Crystal; Case; Theory; Remark; Result
amorphous In-Ga oxide (In:Ga = 3:1); "O atom (bonded to 3 In and 1 Ga; to 2 In and 1 Ga without the defect; 3.90 Å from the defect) at an O vacancy (charge +2; the missing O was bonded to 3 In and 1 Ga; nearest metals In at 1.9 Å, In at 2.2 Å, Ga at 2.4 Å, In at 2.6 Å and In at 3.3 Å)"; r2SCAN meta-GGA; "such values missed their lab check; a learned potential made the glass"; "quadrupole coupling C_Q of ¹⁷O -2.84 MHz; field-gradient asymmetry η 0.68"
amorphous In-Zn oxide (In:Zn = 1:2); O atom (bonded to 2 In and 2 Zn at 2.01 to 2.34 Å), defect-free, quenched sample 5; r²SCAN with semicore states; "such values missed their lab check; a learned potential made the glass"; quadrupole coupling C_Q of ¹⁷O -3.75 MHz
amorphous InGaZnO4 (cooled at 3 K/ps); O atom (bonded to 1 In, 1 Ga and 2 Zn at 1.85 to 2.23 Å), defect-free, quenched sample 6; LAK on r²SCAN geometries; "such values missed their lab check; a learned potential made the glass"; quadrupole coupling C_Q of ¹⁷O -2.19 MHz
amorphous Ga-Zn mixed oxide with a molar Ga-to-Zn ratio of 5:1; "O atom (bonded to 3 Ga; 3.68 Å from the defect) at an O vacancy (charge +2; the missing O was bonded to 3 Ga; nearest metals Ga at 2.1 Å, Ga at 2.6 Å, Ga at 2.7 Å, Ga at 2.9 Å and Ga at 3.8 Å)"; HSE06 on r²SCAN geometries; "such values missed their lab check; a learned potential made the glass; includes a lasting rearrangement of the glass"; quadrupole coupling C_Q of ¹⁷O 5.93 MHz
amorphous Ga-Zn mixed oxide with a molar Ga-to-Zn ratio of 2:1; "O atom (bonded to 2 Ga and 1 Zn; 3.67 Å from the defect) at an O vacancy holding two H (charge +2; as one H on metal and a hydroxyl; the missing O was bonded to 2 Ga and 1 Zn; nearest metals Ga at 1.8 Å, Ga at 1.9 Å, Zn at 3.2 Å, Ga at 3.4 Å and Ga at 3.5 Å)"; r2SCAN meta-GGA; "such values missed their lab check; a learned potential made the glass"; "quadrupole coupling C_Q of ¹⁷O 5.33 MHz; field-gradient asymmetry η 0.44"
amorphous In-Ga-Zn-O (In:Ga:Zn = 3:2:1); "O atom (bonded to 1 In and 2 Ga; 2.86 Å from the defect) at an O vacancy (charge +2; the missing O was bonded to 2 In, 1 Ga and 1 Zn; nearest metals In at 2.5 Å, Zn at 2.5 Å, In at 2.6 Å, Ga at 3.1 Å and Ga at 3.1 Å)"; HSE06 on r²SCAN geometries; "such values missed their lab check; a learned potential made the glass; the sign means little, as η is near 1"; quadrupole coupling C_Q of ¹⁷O 4.91 MHz
amorphous In-Zn oxide (In:Zn = 1:3); O atom (bonded to 1 In and 3 Zn at 2.00 to 2.31 Å), defect-free, quenched sample 6; r²SCAN with semicore states; "such values missed their lab check; a learned potential made the glass"; quadrupole coupling C_Q of ¹⁷O -2.76 MHz
amorphous In-Ga-Zn-O (In:Ga:Zn = 5:1:6); "O atom (bonded to 1 In and 2 Zn; 3.33 Å from the defect) at an O vacancy (charge +2; the missing O was bonded to 2 In and 2 Zn; nearest metals Zn at 2.2 Å, In at 2.2 Å, Zn at 2.6 Å, In at 2.6 Å and Ga at 3.3 Å)"; HSE06 on r²SCAN geometries; "such values missed their lab check; a learned potential made the glass"; quadrupole coupling C_Q of ¹⁷O 5.61 MHz
amorphous In-Ga-Zn-O (In:Ga:Zn = 2:1:3); "O atom (neighbours Zn at 2.01 Å (which has 4 O), In at 2.13 Å (5 O), In at 2.16 Å (5 O), In at 2.23 Å (5 O); 2.6 Å from the defect) at an O vacancy holding two H (charge 0; as two H on metals; the missing O was bonded to 3 In and 1 Zn; nearest metals In at 2.0 Å, In at 2.1 Å, Zn at 2.5 Å, In at 2.6 Å and Zn at 3.2 Å)"; HSE06 on r²SCAN geometries; "such values missed their lab check; a learned potential made the glass"; "quadrupole coupling C_Q of ¹⁷O -3.59 MHz; field-gradient asymmetry η 0.31"
amorphous In-Ga mixed oxide with a molar In-to-Ga ratio of 1:2; "O atom (bonded to 2 In and 1 Ga; 3.92 Å from the defect) at an O vacancy (charge +2; the missing O was bonded to 2 In and 1 Ga; nearest metals In at 1.6 Å, Ga at 2.6 Å, In at 2.6 Å, Ga at 3.1 Å and Ga at 3.6 Å)"; HSE06 on r²SCAN geometries; "such values missed their lab check; a learned potential made the glass; includes a lasting rearrangement of the glass"; quadrupole coupling C_Q of ¹⁷O 4.28 MHz
amorphous In-Ga-Zn-O (In:Ga:Zn = 1:3:2); "O atom (bonded to 1 Ga and 3 Zn; 3.01 Å from the defect) at an O vacancy with one H 2.1 Å away (charge -1; as H on metal; the missing O was bonded to 1 In, 1 Ga and 1 Zn; the metals nearest to the vacant site are Zn at 1.5 Å, Ga at 1.6 Å, In at 2.4 Å, Ga at 3.1 Å and Zn at 3.3 Å)"; r2SCAN meta-GGA; "such values missed their lab check; a learned potential made the glass; the structure isn't a minimum in HSE06; metals trap two of the electrons, and in HSE06 such forms are almost never as stable as charge +1"; "quadrupole coupling C_Q of ¹⁷O -3.47 MHz; field-gradient asymmetry η 0.75"
amorphous In-Ga-Zn-O (In:Ga:Zn = 1:4:1); "O atom (bonded to 1 In, 1 Ga and 2 Zn; 2.84 Å from the defect) at an O vacancy holding two H (charge 0; as two H on metals; the missing O was bonded to 1 In, 1 Ga and 1 Zn; nearest metals Zn at 2.1 Å, Ga at 2.2 Å, In at 2.6 Å, Ga at 2.8 Å and Zn at 3.1 Å)"; HSE06 on r²SCAN geometries; "such values missed their lab check; a learned potential made the glass"; quadrupole coupling C_Q of ¹⁷O 2.03 MHz